Calculated properties

Calculations on Zr-doped InP (F-43m, 6.1×10²⁰ cm⁻³, 3.12% of In sites substituted) (periodic neutral dopants, r2SCAN+rVV10 lattice of the undoped material, dopant site symmetry -42m, SOC not included) with r²SCAN (remark: not checked against measurements; another form is close in energy, and other methods may prefer it; one dopant per cell can't show mixed charge states; dopant states pin the Fermi level, so the carrier count is an estimate) yield a free-electron-to-donor ratio n/N_D of 0.02.

With r²SCAN, we obtain for Al on Si's site next to C on N's site in Si2N2O [Cmc21] (charge 0, atom: C with 2 Si at 1.82 Å and 1 Al at 1.96 Å, part of the defect) a QTAIM atomic charge of C in the ground state of -1.76 e.

Calculations on a short-circuited RuO2(100)/Hf0.5Zr0.5O2(001)/RuO2(100) capacitor with a polar Pca2_1 film and O-terminated electrodes (8 cation planes thick, ordered alloy, rutile RuO2 strained to fit the film, abrupt single-domain model, polarization counted from cubic fluorite, with 1 O added for each outermost cation at its top interface, polarized toward the top interface, planes counted from the interface that the polarization points away from) with r2SCAN+rVV10 (remark: not checked against measurements) yield an out-of-plane polar cation–anion displacement in cation layer 2 of 0.33 Å, an out-of-plane polar cation–anion displacement in cation layer 3 of 0.35 Å, an out-of-plane polar cation–anion displacement in cation layer 4 of 0.35 Å, an out-of-plane polar cation–anion displacement in cation layer 5 of 0.36 Å, an out-of-plane polar cation–anion displacement in cation layer 6 of 0.38 Å and an out-of-plane polar cation–anion displacement in cation layer 7 of 0.39 Å.

With HSE06 on r2SCAN geometries, we obtain for an O atom (bonded to 1 In and 3 Zn at 1.96 to 2.22 Å) in amorphous InZnO_x (In/Zn = 1/3) (defect-free, melt-quenched sample 5) (remark: such values missed their lab check; a learned potential made the glass; the sign means little, as η is near 1) a ¹⁷O quadrupole coupling constant (C_Q) of -1.93 MHz.

Calculations on the gas-phase protolysis Ti(N(CH3)2)3Cp + N2H4 → Ti(N(CH3)2)2(NH2NH)Cp + HN(CH3)2 with PW6B95-D3(BJ)//ωB97X-D3(BJ) (remark: the same calculation in ωB97M-V missed its lab check on activation energies) yield an enthalpy of activation at 298 K (singlet pathway, from separated reactants) of 62.7 kJ mol⁻¹.

With RPBE//r2SCAN+rVV10, we obtain for initially unpassivated copper (100) surface with sulfur adsorbed to an areal density of 11.8 atoms/nm² (simulation cell with a 1.01 nm² cross-section parallel to the surface) (remark: a rebuilt layer, which a real surface needn't reach; r2SCAN+rVV10 missed its lab check on level shifts) a vacuum level relative to the Fermi level of 5.12 eV and a work function shift with respect to the unmodified surface of 0.78 eV.

With r2SCAN on HSE06 geometries, we obtain for the P_Si-V_C associate in 3C-SiC [F-43m] (3C polytype, charge 0, spin 1/2, about Cs symmetry, nucleus: C with 4 Si at 1.88 to 1.91 Å, 4.79 Å from the atom with the most spin, mean of 2 alike) a Voronoi atomic spin population ρ of 0.034 electrons.

Calculations on CH3CH2I* dissociation into CH3CHI* + H* on the Mo(110) surface at an acac coverage of 2.3 nm⁻² (1.75 nm² cell, acac: acetylacetonate) with optB88-vdW//rev-vdW-DF2 (remark: the same calculation in rev-vdW-DF2 missed its lab check on clean surfaces' barriers; the layer has a lower arrangement that the search missed; the clean surface's value is doubtful; the clean surface's cell may differ in width) yield a ΔE_TS relative to the clean surface (gas-phase reference for both) of 0.98 eV.

Calculations on loss of one Cl atom from adsorbed AlCl2I to the surface, forming AlClI* and Cl*, on Al-terminated NiAl(100) with rev-vdW-DF2 (remark: this method puts whole depositions too far uphill) yield a Δ_rE for separately adsorbed species of -0.05 eV.

With LAK, we obtain for interstitial H in a Mo(110)/m-HfO2(010)/Mo(110) stack (monoclinic HfO2 side of interface 1, 7.6 Å from the outer electrode plane, sheet density 9.4×10¹³ cm⁻²) (remark: one site in one model) a defect charge state with E_F aligned to the electrode Fermi level of -1 e, a Bader electron transfer from the defect to the electrode of -0.26 and a Bader charge of the H atom of -0.56 e.

With G0W0@ωB97X-D3(BJ)//ωB97X-D3(BJ), we obtain for gaseous InF3(PMe3) (name: trifluoro(trimethylphosphine)indium) (remark: not checked against measurements) a binding energy of the occupied level numbered 2 from the HOMO, degenerate sets counted once of 12.6 eV, a binding energy of the occupied level numbered 3 from the HOMO, degenerate sets counted once of 12.8 eV, a binding energy of the occupied level numbered 4 from the HOMO, degenerate sets counted once of 13.3 eV, a binding energy of the occupied level numbered 5 from the HOMO, degenerate sets counted once of 13.5 eV, a binding energy of the occupied level numbered 6 from the HOMO, degenerate sets counted once of 13.6 eV and a binding energy of the occupied level numbered 7 from the HOMO, degenerate sets counted once of 15.1 eV.

With r²SCAN, we obtain for TiAl [P4/mmm] (L10 structure, in shear on (001) along [100], other stresses relaxed) (remark: run without spin, though a magnetic state lies lower at the highest stress) a minimum acoustic wave modulus ρv_min² (14% shear strain) of 15.4 GPa and a minimum acoustic wave modulus ρv_min² (17.5% shear strain) of 9.7 GPa.

With RPBE ΔSCF on r2SCAN+rVV10 geometries, we obtain for an F atom (bonded to 3 Ru of the surface) of reacted SF4 (split into F3S (on Ru) and F (on Ru)) on Ru(0001)-(2×2) with 0.25 ML of O in hcp sites (coverage 0.99 × 10¹⁴ cm⁻²) (remark: not checked against measurements; other products may be lower) a ΔE_B(F 1s) + Φ(adsorbate-free surface), relative to the average over 4 F bonded to S in gaseous SF4 of -5.64 eV.

Calculations on Sn on Ga's site with added F near the interface of amorphous HfO2 on amorphous InGaZnO4 (2.9 Å into the amorphous InGaZnO4 from interface 1) with HSE (remark: one site in one model; its depth differs with its charge; not checked against measurements) yield a passivation reaction energy at the midgap Fermi level of amorphous InGaZnO4, chemical potential set by F2 molecules (negative if exothermic) of -1.86 eV and a passivation reaction energy with HF as source and 1/2 H2 as by-product, E_F at mid-gap of amorphous InGaZnO4 (negative if exothermic) of 1.04 eV.

With GGA-PBEsol, we obtain for Co on the Al site at the coincidence interface between NiAl(110) and Ta-terminated TaN(0001) in the WC structure (area per solute 1.51 nm², supercell with 13:20 surface cells, rotation angle 16.1°, in-plane strains in TaN of 1.5% and -0.6%) (remark: the same calculation in r2SCAN missed its lab check; an idealized interface, with no sites tried inside the TaN; the conductor would break within itself first) a free-surface minus interface segregation energy per solute atom (Rice-Wang, negative = embrittling), with the solute on the NiAl fracture surface of 0.98 eV.

With r²SCAN, we obtain for a free-standing (11-20) slab, 0.63 nm thick, of Pd2Al3 [P-3m1] (3 atomic layers thick, [0001] transport at 300 K, states projected onto atom-centered spheres) a G_layer/G_total (ballistic, layer 1 from the top, Al/Pd) of 34.3 % and a G_layer/G_total (ballistic, layer 2 from the top, Al/Pd) of 31.4 %.

With G₀W₀@r2SCAN + r2SCAN relaxation energies, we obtain for the point defect Ir_Li in ferroelectric LiNbO3 (remark: spin-orbit coupling matters here, and is left out; a charge may not be stable; less sure for a partly filled d or f shell; the host's gap is unsure; not converged with the cell's size; not checked against measurements) a transition level ε(2+/3+) measured from the VBM of 2.25 eV.

With LAK on r2SCAN geometries, we obtain for a Ga atom (bonded to 4 O; 3.75 Å from the defect) at an O vacancy holding one H (charge +1; as H on metal; the missing O was bonded to 1 In and 2 Ga; nearest metals In at 1.6 Å, Ga at 1.9 Å, Ga at 3.2 Å, In at 3.2 Å and Ga at 3.3 Å) in amorphous In-Ga oxide (In:Ga = 2:1) (remark: such values missed their lab check; a learned potential made the glass; includes a lasting rearrangement of the glass; the sign means little, as η is near 1) a ⁷¹Ga quadrupolar coupling constant C_Q of 21.4 MHz.

With rev-vdW-DF2, we obtain for an antiparallel bilayer of CdI2-type CaCl2 midway between AbC AcB and AbC BaC stacking (site letters run upward through the stack, cations lowercase and anions uppercase) (remark: not checked against measurements) a relative stacking energy (AbC AcB set to zero) of 15.52 meV per unit cell and a spacing of the atomic planes bounding the van der Waals gap of 3.092 Å.

With r²SCAN, we obtain for a Zn atom (bonded to 5 O; 3.27 Å from the defect) at interstitial H (charge +1; as a hydroxyl; nearest metals Ga at 2.4 Å, Zn at 2.6 Å, Zn at 2.6 Å, Ga at 2.8 Å and Zn at 3.1 Å) in amorphous In-Ga-Zn oxide (In:Ga:Zn = 1:3:6) (remark: not checked against measurements; a learned potential made the glass; without the cell's charged background, about 0.2 eV higher per unit of positive charge; with the core hole its sign may differ) an initial-state contribution to the Zn 1s binding energy shift from the average over Zn atoms in the defect-free film of 0.15 eV and a Zn 1s BE shift (initial state only, same atom, defective minus pristine) of -0.02 eV.

With LAK on r2SCAN geometries, we obtain for an O atom (bonded to 3 In and 1 Zn; 2.77 Å from the defect) at an O vacancy (charge +2; the missing O was bonded to 1 In and 2 Zn; nearest metals Zn at 2.0 Å, In at 2.2 Å, Zn at 2.4 Å, Ga at 2.7 Å and Ga at 2.7 Å) in amorphous InGaZnO4 (a-InGaZnO4) (remark: such values missed their lab check; a learned potential made the glass) a ¹⁷O quadrupole coupling constant (C_Q) of 3.51 MHz.

Calculations on the band of the Hf-O stretch of OH bonded to Hf (mixed with the Ti-O stretch of O bonded to C, Hf and Ti; Hf-O stretch of O bonded to Hf and Ti; 2 modes per cell) at the reacting site after the step Hf-O-H* + Ti(OMe)4 → Hf-O-Ti(OMe)3* + MeOH (earlier: HfCl4 binds at O-H and loses Cl as HCl, then H2O replaces the grafted group's Cl with OH, releasing HCl (three times)) on hydroxylated α-cristobalite SiO2(101) (single silanols, 4.9 OH/nm²) (cell covering 1.6 square nanometres) with rev-vdW-DF2 (remark: not checked against measurements; the product may have lower forms; less sure, as it couples to atoms that were held) yield an integrated IR absorption intensity per cell, polarised along the surface normal of 5.8 km/mol.

With PBEsol with a finer k-mesh on r2SCAN+rVV10 geometries, we obtain for a shorted parallel-plate capacitor made of (0001)-oriented WZ Zn0.67Mg0.33O and (001)-oriented, aluminum-terminated RhAl electrodes (8-cation-plane film, minority cations ordered in zigzag chains, CsCl-prototype RhAl strained to the film's in-plane lattice, single domain) (remark: the same calculation in r2SCAN+rVV10 missed its lab check; the electrode is strained by up to 5.8%; an interface reacted; a band edge is near the Fermi level in r2SCAN+rVV10, so carriers may spill into the film; includes any change in the interface's bonding) a change in electron Schottky barrier height on polarization reversal (P away from minus toward the electrode) of -0.53 eV.

With GGA-PBEsol, we obtain for the clean RuO2(110) surface with an adsorbed Al_2 cluster (remark: the slab's magnetism may be an artefact; the same calculation in r2SCAN+rVV10 missed its lab check; reactions weren't searched for, so a lower one may exist) a relative energy of the surface-bond-cleaving geometry versus the lowest-lying intact geometry of -0.50 eV.